First-principles data

r2SCAN run on AsBiPSb in P1 finished: D_calc = 6.824 g cm⁻³, mean NN distance = 2.670 angstrom, cell length a = 5.983 angstrom, b = 5.984 angstrom, lattice parameter c = 7.058 angstrom, mean interatomic distance between arsenic and its 6 nearest neighbouring atoms = 3.027 angstrom
r2SCAN run on AsF2PSr2 in Pm finished: D_calc = 4.424 g cm⁻³, mean NN distance = 2.445 angstrom, mean interatomic distance between arsenic and its 2 nearest neighbouring atoms = 2.367 angstrom, mean interatomic distance between phosphorus and its 2 nearest neighbouring atoms = 2.367 angstrom
r2SCAN run on AgS2Tl in I-42d finished: D_calc = 6.084 g cm⁻³, mean NN distance = 2.548 angstrom, cell length a = 5.926 angstrom, lattice parameter c = 11.70 angstrom, mean interatomic distance between thallium and its 4 nearest neighbouring atoms = 2.569 angstrom
r2SCAN run on Lu2Sc4SiZn5 in C2/m finished: D_calc = 6.415 g cm⁻³, mean NN distance = 2.863 angstrom, cell length a = 14.33 angstrom, b = 4.755 angstrom, lattice parameter c = 6.722 angstrom, conventional unit cell angle β = 90.19 °
PBEsol run on Ag3Au3GaIn2Y3 in Imm2 finished: D_calc = 10.31 g cm⁻³, mean NN distance = 2.886 angstrom, cell length a = 4.850 angstrom, b = 14.46 angstrom, lattice parameter c = 6.799 angstrom, mean interatomic distance between indium and its 8 nearest neighbouring atoms = 3.008 angstrom
HSE06 run on Li6O8SbV in P2 finished: D_calc = 3.965 g cm⁻³, mean NN distance = 1.927 angstrom, cell length a = 5.013 angstrom, b = 5.931 angstrom, lattice parameter c = 5.104 angstrom, conventional unit cell angle β = 109.1 °
PBEsol run on Au3Hg4Mg2 in C2/m finished: D_calc = 13.87 g cm⁻³, mean NN distance = 2.856 angstrom, cell length a = 10.43 angstrom, b = 3.864 angstrom, lattice parameter c = 8.906 angstrom, conventional unit cell angle β = 105.9 °
rVV10 run on PdTeO3 in C2/m finished: D_calc = 6.462 g cm⁻³, mean NN distance = 1.978 angstrom, b = 7.144 angstrom, mean interatomic distance between tellurium and its 3 nearest neighbouring atoms = 1.973 angstrom
r2SCAN run on Cu4Fe3GaS8 in C2 (remark: not the ground state) finished: D_calc = 4.231 g cm⁻³, mean NN distance = 2.274 angstrom, cell length a = 7.470 angstrom, b = 10.53 angstrom, lattice parameter c = 7.465 angstrom, conventional unit cell angle β = 90.06 °
r2SCAN run on Ag4Cu3Pt in C2/m finished: D_calc = 11.31 g cm⁻³, mean NN distance = 2.731 angstrom, cell length a = 9.379 angstrom, b = 5.597 angstrom, lattice parameter c = 5.544 angstrom, conventional unit cell angle β = 124.4 °
HSE06 run on Ga4GeMg2N8Sn in Amm2 finished: D_calc = 5.414 g cm⁻³, mean NN distance = 1.913 angstrom, cell length a = 6.537 angstrom, b = 6.478 angstrom, lattice parameter c = 9.139 angstrom, mean interatomic distance between tin and its 4 nearest neighbouring atoms = 2.045 angstrom
HSE06 run on AgS7Sc5Se in R3m finished: D_calc = 3.350 g cm⁻³, mean NN distance = 2.513 angstrom, cell length a = 7.651 angstrom, lattice parameter c = 18.66 angstrom, mean interatomic distance between sulfur and its 4 nearest neighbouring atoms = 2.566 angstrom, mean interatomic distance between selenium and its 4 nearest neighbouring atoms = 2.709 angstrom
r2SCAN+D3(BJ) run on Bi7O4S8Sb in I4mm finished: D_calc = 7.378 g cm⁻³, mean NN distance = 2.467 angstrom, cell length a = 5.558 angstrom, lattice parameter c = 27.76 angstrom, mean interatomic distance between bismuth and its 4 nearest neighbouring atoms = 2.575 angstrom, mean interatomic distance between antimony and its 4 nearest neighbouring atoms = 2.196 angstrom
HSE06 run on Ta2O5 in C2/m finished: D_calc = 5.809 g cm⁻³, b = 6.675 angstrom, conventional unit cell angle β = 131.7 °, mean interatomic distance between tantalum and its 5 nearest neighbouring atoms = 1.924 angstrom; vs experiment: Ta2O5 (phase not stated): density = 8.2 g/cm³ (printed as specific gravity)
r2SCAN run on Lu2O4S3Y2 in Amm2 finished: D_calc = 6.317 g cm⁻³, mean NN distance = 2.250 angstrom, cell length a = 8.131 angstrom, b = 3.729 angstrom, lattice parameter c = 11.93 angstrom, mean interatomic distance between yttrium and its 4 nearest neighbouring atoms = 2.252 angstrom
r2SCAN run on Au2BInSe4 in I-4 finished: D_calc = 7.507 g cm⁻³, mean NN distance = 2.285 angstrom, cell length a = 5.802 angstrom, lattice parameter c = 10.98 angstrom, mean interatomic distance between gold and its 4 nearest neighbouring atoms = 2.619 angstrom
r2SCAN run on B4NbV3 in Cm finished: D_calc = 6.212 g cm⁻³, mean NN distance = 2.035 angstrom, cell length a = 6.224 angstrom, b = 6.032 angstrom, lattice parameter c = 4.399 angstrom, conventional unit cell angle β = 110.7 °
HSE06 run on NaBiW2O8 in C2/m finished: D_calc = 7.416 g cm⁻³, mean NN distance = 1.914 angstrom, cell length a = 10.22 angstrom, b = 11.09 angstrom, lattice parameter c = 7.265 angstrom, conventional unit cell angle β = 127.7 °
PBEsol run on Pb2Sn4Zn2SeS7 in P1 finished: D_calc = 5.668 g cm⁻³, mean NN distance = 2.495 angstrom, cell length a = 7.673 angstrom, b = 7.674 angstrom, lattice parameter c = 7.832 angstrom, average nearest-neighbor distance for sulfur atoms = 2.392 angstrom
r2SCAN run on Pd3PtSi4Zr2 in C222 finished: D_calc = 8.459 g cm⁻³, mean NN distance = 2.482 angstrom, cell length a = 5.588 angstrom, b = 10.17 angstrom, lattice parameter c = 5.588 angstrom, mean interatomic distance between platinum and its 4 nearest neighbouring atoms = 2.430 angstrom
r2SCAN run on Zr2Cu2SiGeAs2 in P-4m2 finished: D_calc = 7.080 g cm⁻³, mean NN distance = 2.598 angstrom, mean interatomic distance between germanium and its 8 nearest neighbouring atoms = 2.722 angstrom, mean interatomic distance between silicon and its 8 nearest neighbouring atoms = 2.722 angstrom
HSE06 run on Ba2Lu4O9Sr in R32 finished: D_calc = 7.792 g cm⁻³, mean NN distance = 2.266 angstrom, cell length a = 5.974 angstrom, lattice parameter c = 24.95 angstrom, mean interatomic distance between barium and its 3 nearest neighbouring atoms = 2.718 angstrom, mean interatomic distance between strontium and its 3 nearest neighbouring atoms = 2.476 angstrom
r2SCAN run on Lu2O12W3 in C2/c finished: D_calc = 8.160 g cm⁻³, mean NN distance = 1.859 angstrom, cell length a = 7.528 angstrom, b = 11.18 angstrom, lattice parameter c = 11.18 angstrom, mean interatomic distance between lutetium and its 8 nearest neighbouring atoms = 2.326 angstrom
HSE06 run on Al3Ga2P3Sb2 in Cm finished: D_calc = 3.936 g cm⁻³, mean NN distance = 2.422 angstrom, cell length a = 13.45 angstrom, b = 4.054 angstrom, lattice parameter c = 9.909 angstrom, conventional unit cell angle β = 119.6 °